Computed values

| Formula | Symmetry | Case | Functional | Remark | Result |
|---|---|---|---|---|---|
| rubidium–tungsten neutral-atom pair in isolation | - | lowest-energy electronic solution found, classical scattering integral over the repulsive part of the pair potential, energy as ECM | scalar-relativistic CCSD(T) | not checked against measurements; less sure, as one determinant describes the pair poorly | transport cross section at 100 eV 5.13 Å²; transport cross section at 300 eV 3.26 Å²; transport cross section at 1000 eV 1.83 Å² |
| bare Si(100), with buckled dimers (p(2×2)) | - | C atom (bonded to 2 H, C and S) of intact adsorbed BuSH, coverage 0.85 per nm² | HSE06 ΔSCF on r²SCAN+rVV10 geometries | its lab check passed, but had no case like this; less sure, as electrons probably drifted into a level that the hole pulls down | C 1s core-electron binding energy (CEBE) from the adsorbate-free substrate's vacuum level on a scale anchored to one measured line 290.66 eV |
| shorted SrRuO3(001)/BaTiO3(001)/SrRuO3(001) MFM stack (tetragonal P4mm ferroelectric, RuO2 electrode termination) | - | 17 cation layers, BaO-terminated, -1% biaxial strain, cubic perovskite SrRuO3 strained to match the film, abrupt interfaces, single domain | HSE06 band edges on the r²SCAN+rVV10 line-up | this method missed its lab check; sensitive to spin; a band edge is near the Fermi level in r2SCAN+rVV10, so carriers may spill into the film | Schottky barrier for electrons ΦBn (P away from the contact) 1.58 eV; electron barrier height for polarization directed toward the interface 0.59 eV; hole barrier Φh at the interface with negative bound polarization charge 1.78 eV; hole Schottky barrier height with polarization pointing toward the interface 2.76 eV |
| bare C54 TiSi2(001) surface | - | reaction MoO2Cl2 → MoO2Cl* + Cl* at a full inhibitor layer of ethanol (bound by EtOH → C2H5O* + H*; 5.1 per nm²), lateral cell area: 1.57 nm² | r²SCAN+rVV10 | not checked against measurements; the slab has a lower form | E(adsorbed products) − E(separated reactants) -1.68 eV |
| polar orthorhombic (Pca21) ZrO2 with Ca on 3.12% of the cation sites and compensating vacancies on 1.56% of the O sites | - | (111) film at -1% biaxial strain, one quasi-random Zr31CaO63 cell, uniform polarization reversal with the polar and spacer layers swapping roles | r2SCAN | the same calculation in r2SCAN+rVV10 missed its lab check; real films switch at far lower fields | intrinsic coercive field from the maximum slope of the switching path, forward 7.4 MV/cm; intrinsic coercive field for backward switching, from the steepest slope of the energy path 5.9 MV/cm |
| w-Al0.67Sc0.33N(0001) capacitor (Pt(111) electrodes, shorted, V = 0) | - | 8 cation planes thick, ordered alloy with zigzag chains of the rarer cation, fcc Pt strained to fit the film, abrupt single-domain model, at the interface that the polarization points toward | r²SCAN+rVV10 | not checked against measurements | distance along the interface normal from the film's last cations to the 1st electrode layer 2.41 Å; interface-plane rumpling on the electrode side 0.07 Å; net Bader charge on the half of the electrode adjacent to the interface -5.29 e/nm²; average Bader charge of the film's outermost N atoms -2.18 e; largest outward offset of the film's N from its terminal cation layer -0.46 Å |
| phosphorus-doped oxide (PSG) with 1 P per 8 Si (Si32P4O74 cell) | - | reaction P-O + HCl → P-Cl + H-O of one molecule with one P-O bond, for one 1.6 Å P–O bond chosen for its low-energy transition state, attacked P coordinated by 4 O, leaving O by 2 P, P–O–P angle 133° | r²SCAN+rVV10 | this method missed its lab check on reaction energies; the glass is a bond-switching model | free energy change of the reaction at 25 °C with every gaseous species at 1 bar 1.34 eV; free energy change of the reaction at 400 °C with every gaseous species at 1 bar 1.94 eV; free energy change of the reaction at 900 °C with every gaseous species at 1 bar 2.72 eV |
| PtAl | P2_13, No. 198 | freestanding 1.13-nm-thick (111)-oriented thin film, 16 atomic planes, top and bottom surfaces differ, upper one terminated by Pt and cut 0.87 Å above the nearest underlying Al plane | PBEsol + non-self-consistent spin-orbit coupling on rescaled r²SCAN geometries | - | N(EF) 0.273 states/(eV atom) |
| lithium–tantalum neutral-atom pair in isolation | - | minimum-energy electronic state among those found | scalar-relativistic r²SCAN | - | energy of the next electron configuration found above the lowest at 2.2 Å separation 0.49 eV |
| gas-phase bond fission of WI3 yielding WI2 + I | - | - | r²SCAN-D4//ωB97X-D3(BJ) | not checked against measurements | bond cleavage energy at 0 K 3.12 eV |
| acid hydrolysis of the Si-O bond in Si(OCH3)2(CH2CH2CH3)-OCH3 by aqueous H3O⁺ | - | associative attack at 1 molar etchant, with 3 more water molecules included explicitly | ωB97M-V/SMD//B3LYP-D4 | this method missed its lab check; the change with temperature is unreliable; probably too high, as the hydronium must stay beside the bond | activation free energy at 80 °C (largest rise from the reactants or any earlier minimum) 94.0 kJ/mol; log10(k_Eyring/s⁻¹) per bond at 80 °C with 1 mol/L etchant -1.0; activation free energy at 160 °C (largest rise from the reactants or any earlier minimum) 109.5 kJ/mol; log10(k_Eyring/s⁻¹) per bond at 160 °C with 1 mol/L etchant -0.2 |
| Al(CH3)2Cl·HN(CH3)2 adduct preceding gas-phase protolysis to Al(N(CH3)2)(CH3)2 and HCl | - | multiplicity = 1 | ωB97X-D3(BJ) | - | H-Cl bond distance (bond that forms during the reaction) 3.00 Å; Mayer bond order of the H–Cl bond formed in the reaction 0.00 |
| low quartz (SiO2) | - | complex formed by F substituting for O and the F interstitial, charge 0, C1 symmetry, local vibrational mode: the 2nd highest of 2, in a phonon gap | PBEsol at r²SCAN's lattice | its lab check passed, but had no case like this; may lie within the host's longitudinal optical band | harmonic wavenumber ν̃ 881 cm^-1 |
| HF2⁻ attack on a Si(OSiH3)2F-OSiH3 cluster representing SiO2 with Si–O bond rupture in aqueous medium | - | associative attack at 1 molar etchant, with 3 more water molecules included explicitly | ωB97M-V/SMD//B3LYP-D4 | this method missed its lab check | electronic energy change from the isolated reactants to the product complex -79.1 kJ/mol |
| SrTiO3 in the perovskite structure with 1 La and 1 Al substituting for Sr and Ti, respectively, per 4 f.u. | - | lowest-energy configuration found, (001) film under -3% biaxial strain, space group P2, pseudocubic axes with a ≤ b | LDA | not checked against measurements; for one orientation of the dopants; omits the quantum motion that keeps real SrTiO3 non-polar; includes local shifts around the defects | mean Ti polar displacement ⟨ua⟩ 0.000 Å; mean Ti polar displacement ⟨ub⟩ 0.000 Å; mean polar displacement Δ_Ti along c 0.008 Å; P_ionic from formal oxidation states 0.2 μC/cm2 |
| Ti(C7H13BN)Cl3 crystal | - | crystal type: molecular, space group: P21, formula units per primitive cell: 2 | rev-vdW-DF2 | this method missed its lab check on differences between like compounds; melting and decomposition are ignored; this method overstates metal-organics' vapor pressures, on average over tenfold; this functional's sublimation energies depend on the pseudopotentials | decadic logarithm of the saturation pressure p_sat in Pa at 25 °C -1.1; decadic logarithm of the saturation pressure p_sat in Pa at 50 °C 0.2; decadic logarithm of the saturation pressure p_sat in Pa at 100 °C 2.3; decadic logarithm of the saturation pressure p_sat in Pa at 150 °C 3.9; temperature at which the vapour pressure of the solid reaches 1 Torr 368 K |
| GaN(0001) (initially 0.75 ML NH2 + 0.25 ML NH3 filling the Ga top sites) with 2.9 F atoms per nm² in place of NH2 | - | reaction NH2(surface) + 1/2 F2(g) → F(surface) + 1/2 N2(g) + H2(g), lateral cell area of 1.05 nm² | HSE06//r²SCAN+rVV10 | not checked against measurements; the polar slab has an unscreened field | ΔEr averaged over coverage from 0 to this value -3.00 eV |
| KNbO3 with the perovskite structure | - | biaxially strained (001) film, ε = -2%, space group P4mm, pseudo-cubic frame with a ≤ b | PBEsol on r²SCAN+rVV10 geometries | not checked against measurements | average Born effective charge of O along the a axis -3.37 e; mean oxygen dynamical effective charge along the b axis -3.37 e; avg. O Born effective charge (BEC, cc component) -2.53 e |
| CaGa2Al2 | I4/mmm, No. 139 | cell and coordinates from the r²SCAN meta-GGA | HSE06 + Boltzmann transport with a constant relaxation time | the same calculation in r2SCAN missed its lab check on Hall coefficients for a constant mean free path; the mean Hall coefficient's sign depends on the scattering that is assumed; so anisotropic that a polycrystal's value can lie far from the mean | ordinary RH at 295 K (H ∥ a, low-field limit, negative if electron-like) 2.65 ×10⁻¹⁰ m³/C; ordinary Hall resistivity per unit field ρH/B at 295 K for weak B along c (negative for electron-like conduction) -1.62 ×10⁻¹⁰ m³/C; orientation-averaged normal Hall coefficient at 295 K (low field, negative for n-type conduction) 1.23 ×10⁻¹⁰ m³/C |
| C on O's site in a stack of monoclinic ZrO2(010) between TiN(001) electrodes | - | 3.1 Å from the electrode's outer plane at interface 1, in the monoclinic ZrO2, at a site bonded to 1 Ti + 2 Zr, 9.2×10¹³ per cm² | PBEsol | one site in one model; the defect moves or rebonds away from this site; includes a wider rearrangement of the stack; not checked against measurements | formation energy at the electrode Fermi level, referenced to graphite and molecular O2 6.01 eV |
| the gas-phase reaction cyclo[C(CH3)CH2CH2CH2CH2CH] → cyclo[C(CH3)CH2CH2CH2CHCH] + H | - | - | PBE0-D3(BJ) | not checked against measurements | heat of reaction, ΔH, at 298 K 328.7 kJ/mol; ΔS_rxn (298 K, 1 bar) 122 J/(mol K) |
| e + NbO(NH2)2 → O + Nb(NH2)2+ + 2e (dissociative ionization, gas phase) | - | - | r²SCAN-D4//ωB97X-D3(BJ) | not checked against measurements | 0 K thermochemical threshold energy 14.18 eV |
| NF3 adsorbed on bare monoclinic ZrO2(-111) | - | coverage 0.75 per nm², intact | r²SCAN+rVV10 | not checked against measurements; at best metastable, as a reacted form is lower in r2SCAN+rVV10 | E_slab+ads − E_slab − E_ads,free -0.48 eV |
| TiB2 | P6/mmm | W migration by the vacancy mechanism, on Ti's site, paired with a vacancy of Ti | PBEsol on r²SCAN geometries | not checked against measurements; may not be converged with the cell's size | solute–vacancy binding energy (positive = attractive) 0.57 eV |